DFT results

amorphous InGaZnO₄ quenched at 3 K/ps, O atom (bonded to 2 In and 2 Ga; 2.87 Å from the defect) at an O vacancy (charge 0; the missing O was bonded to 3 In and 1 Zn; nearest metals Zn at 1.7 Å, In at 1.8 Å, In at 2.6 Å, In at 3.1 Å and In at 3.3 Å) / r2SCAN (remark: such values missed their lab check; a learned potential made the glass; the sign means little, as η is near 1) / ¹⁷O quadrupolar coupling constant C_Q -1.48 MHz / asymmetry parameter of the nuclear quadrupole interaction 0.90